DFT results

orthorhombic BaSI (space group Immm, #71) by DFT-r2SCAN => lowest zone-center optical phonon frequency (negative if imaginary) 43.51 cm⁻¹, average κ$_L$ at room temperature 1.936 W m⁻¹ K⁻¹, direction-averaged lattice contribution to the thermal conductivity at room temperature with every element isotopically pure 1.936 W m⁻¹ K⁻¹
Fe3Al (space group Fm-3m), +2% biaxial strain in the (001) plane, other dimensions held by DFT-HSE06 (remark: doubtful: the run may have ended in a false, metastable or unconverged electronic or spin state) => lowest zone-center optical phonon frequency (negative if imaginary) -293.5 cm⁻¹
Ta2Si (space group I4/mcm), -3% biaxial strain in the (001) plane by DFT-PBEsol => lowest zone-center optical phonon frequency (negative if imaginary) 83.25 cm⁻¹
tetragonal Sr$_2$Au$_2$NiO$_2$Se$_2$ (space group I4/mmm, #139), lattice parameters set to Sr$_2$Ag$_2$NiO$_2$Se$_2$ values by DFT-r2SCAN (remark: doubtful) => lowest zone-center optical phonon frequency (negative if imaginary) -64.89 cm⁻¹
orthorhombic Rb$_2$LiBi (space group Cmcm, #63), +1% biaxial strain parallel to (001) by PET-OMat-S (machine-learned potential) => lowest zone-center optical phonon frequency (negative if imaginary) 35.06 cm⁻¹
GaAlBP3 (space group Imm2) by DFT-PBEsol => lowest zone-center optical phonon frequency (negative if imaginary) 106.5 cm⁻¹
cubic LiCu$_2$Si (space group Fm$\bar{3}$m, #225), at a pressure of 5 GPa by DFT (LDA) => lowest zone-center optical phonon frequency (negative if imaginary) 160.5 cm⁻¹
Li2YAlSe2S2 (space group C2) by DFT-PBEsol => lowest zone-center optical phonon frequency (negative if imaginary) 71.70 cm⁻¹